DFT results

A sheet of SnTeS4 (space group #10) (number of layers: 4) was studied in HSE06+D3, where its calculated band gap equals 1.36 eV.
Within HSE12+SOC, the InPdPtZr(110) surface (space group #216) (9.3 Å slab) is found to have a calculated band gap of 0.00 eV.
Within r2SCAN, the Co4RuSi5(110) surface (space group #123) (8.0 Å slab) is found to have a calculated band gap of 0.00 eV.
the anticotunnite lithium sulfide(010) surface (7.5 Å slab) was studied in rVV10, where its calculated band gap equals 2.83 eV.
Within HSE06, Au5AgLa2Ca (space group #38) is found to have a calculated band gap of 0.00 eV.
B3InSb3As (space group #25) was studied in optPBE-vdW, where its calculated band gap equals 0.00 eV.
GaCu4Pd7 (space group #164) was studied in rev-vdW-DF2, where its calculated band gap equals 0.00 eV.
Within PBEsol+D3(BJ), ordered Ga2P0.5Sb0.5Bi (space group #111) is found to have a calculated band gap of 0.00 eV.
Within GW (G₀W₀@r2SCAN), the ordered Rb0.5K2.5As(11-20) surface (space group #156) (5.8 Å slab) is found to have a calculated band gap of 0.68 eV.
Within HSE06, HgCu2SiS2Se2 (space group #42) is found to have a calculated band gap of 1.34 eV.
Co3FeSc2 (space group #194) was studied in HSE06, where its calculated band gap equals 0.00 eV.
Within HSE06, a (110) film of ScLa4 (approximately 8 Å thick, {100} in cubic notation, with yttrium replacing the outermost lanthanum) is found to have a calculated band gap of 0.00 eV.
PbN3Br (space group Pnma) was studied in HISS, where its calculated band gap equals 3.84 eV.
the Cu3Ag(11-20) surface (space group #166) (6.6 Å slab) was studied in r2SCAN, where its calculated band gap equals 0.00 eV.
Within r2SCAN, the (100) surface of RbZnInAs2 (space group C2/m) (13.5 Å film) is found to have a calculated band gap of 0.62 eV.
Sc2N (space group #186) was studied in HSE06, where its calculated band gap equals 0.00 eV.
Within rev-vdW-DF2, CdZnS2 (space group Pmn21) is found to have a calculated band gap of 1.30 eV.
the RuSeTe(001) surface (space group #198) (12.3 Å slab) was studied in HISS, where its calculated band gap equals 1.81 eV.
Within r2SCAN+D3(BJ), the Zn2Au2YMg(11-20) surface (space group #164) (6.7 Å slab) is found to have a calculated band gap of 0.00 eV.
ZrW2MoS6Te2 (space group #44) was studied in HSE06+D3(BJ), where its calculated band gap equals 0.00 eV.
Within HISS, ordered Cd0.4Hg0.2Zn0.4Se (space group #160) is found to have a calculated band gap of 1.42 eV.
Hf2Sc3N4 (space group #12) was studied in r2SCAN, where its calculated band gap equals 0.00 eV.
A sheet of ReWS4 (space group #8) (number of layers: 2) was studied in r2SCAN, where its calculated band gap equals 0.00 eV.
Ni2ZrSi2 (space group #139) was studied in HSE06, where its calculated band gap equals 0.00 eV.
the SnNiLa3(10-10) surface (space group #194) (6.4 Å slab) was studied in r2SCAN+rVV10, where its calculated band gap equals 0.00 eV.
the NiRuW2(100) surface (space group #139) (3.8 Å slab) was studied in r2SCAN, where its calculated band gap equals 0.00 eV.
Within PBEsol, MnCr2B4 (space group Immm) is found to have a calculated band gap of 0.00 eV.
Within HISS, the Y2La2Ge2O(100) surface (space group #139) (11.3 Å slab) is found to have a calculated band gap of 0.00 eV.
PbAlZn4Y4 (space group #83) was studied in r2SCAN, where its calculated band gap equals 0.00 eV.
HfSTe (space group P3m1) was studied in rVV10, where its calculated band gap equals 0.00 eV.
Zn3Zr2 (space group #127) was studied in r2SCAN, where its calculated band gap equals 0.00 eV.
Within evGW0@r2SCAN, AuBa2S2Cl (space group #12) (remark: doubtful: the cells may differ in a second way, such as a distortion that only some of them made, so their differences needn't come from the stated change) is found to have a calculated band gap of 3.89 eV.